ZnK₆S₄ (space group P6₃mc), +1.5% strain along [112̄0], no Poisson relaxation | HSE06@PBE | calculated band gap E_g 3.00 eV